r²SCAN predicts that Co3Al3Si in R-3m has an rms atomic displacement of cobalt per Cartesian direction at 0 K of 0.038 Å, an rms atomic displacement of aluminum per Cartesian direction at 0 K of 0.049 Å and an rms atomic displacement of silicon per Cartesian direction at 0 K of 0.050 Å.
r²SCAN gives SrAl4O7 (strontium dialuminate) in No. 31 an rms atomic displacement of strontium per Cartesian direction at 0 K of 0.051 Å, an rms atomic displacement of aluminum per Cartesian direction at 0 K of 0.045 Å and an rms atomic displacement of oxygen per Cartesian direction at 0 K of 0.059 Å.
r²SCAN gives ZnAlCrS4 in No. 74 an rms atomic displacement of zinc per Cartesian direction at 0 K of 0.045 Å, an rms atomic displacement of aluminum per Cartesian direction at 0 K of 0.051 Å, an rms atomic displacement of chromium per Cartesian direction at 0 K of 0.041 Å and an rms atomic displacement of sulfur per Cartesian direction at 0 K of 0.047 Å.
r²SCAN predicts that Mg3MnNi2 in No. 227 has an rms atomic displacement of magnesium per Cartesian direction at 0 K of 0.058 Å, an rms atomic displacement of manganese per Cartesian direction at 0 K of 0.042 Å and an rms atomic displacement of nickel per Cartesian direction at 0 K of 0.043 Å.
r²SCAN predicts that Pr2O2(CN2) in No. 164 has an rms atomic displacement of praseodymium per Cartesian direction at 0 K of 0.032 Å, an rms atomic displacement of carbon per Cartesian direction at 0 K of 0.059 Å, an rms atomic displacement of oxygen per Cartesian direction at 0 K of 0.055 Å and an rms atomic displacement of nitrogen per Cartesian direction at 0 K of 0.066 Å.
r²SCAN predicts that Li2BaBe4O6 in No. 130 has an rms atomic displacement of lithium per Cartesian direction at 0 K of 0.081 Å, an rms atomic displacement of barium per Cartesian direction at 0 K of 0.036 Å, an rms atomic displacement of beryllium per Cartesian direction at 0 K of 0.058 Å and an rms atomic displacement of oxygen per Cartesian direction at 0 K of 0.054 Å.
r²SCAN predicts that MgNb2S4 in Pnnm has an rms atomic displacement of magnesium per Cartesian direction at 0 K of 0.056 Å, an rms atomic displacement of niobium per Cartesian direction at 0 K of 0.032 Å and an rms atomic displacement of sulfur per Cartesian direction at 0 K of 0.045 Å.
r²SCAN predicts that PaPt5 in No. 216 has an rms atomic displacement of protactinium per Cartesian direction at 0 K of 0.030 Å and an rms atomic displacement of platinum per Cartesian direction at 0 K of 0.034 Å.
r²SCAN predicts that Mg3(AsO4)2 in P21/c has an rms atomic displacement of magnesium per Cartesian direction at 0 K of 0.052 Å, an rms atomic displacement of arsenic per Cartesian direction at 0 K of 0.035 Å and an rms atomic displacement of oxygen per Cartesian direction at 0 K of 0.058 Å.
r²SCAN predicts that Ta2Ir2GaSb in No. 122 has an rms atomic displacement of tantalum per Cartesian direction at 0 K of 0.027 Å, an rms atomic displacement of iridium per Cartesian direction at 0 K of 0.026 Å, an rms atomic displacement of gallium per Cartesian direction at 0 K of 0.038 Å and an rms atomic displacement of antimony per Cartesian direction at 0 K of 0.030 Å.
r²SCAN predicts that Ti2Ni2SnSb in No. 122 has an rms atomic displacement of titanium per Cartesian direction at 0 K of 0.043 Å, an rms atomic displacement of nickel per Cartesian direction at 0 K of 0.041 Å, an rms atomic displacement of tin per Cartesian direction at 0 K of 0.033 Å and an rms atomic displacement of antimony per Cartesian direction at 0 K of 0.033 Å.
r2SCAN+rVV10 predicts that Y4OsBr4 in No. 15 has an rms atomic displacement of yttrium per Cartesian direction at 0 K of 0.039 Å, an rms atomic displacement of osmium per Cartesian direction at 0 K of 0.029 Å and an rms atomic displacement of bromine per Cartesian direction at 0 K of 0.048 Å.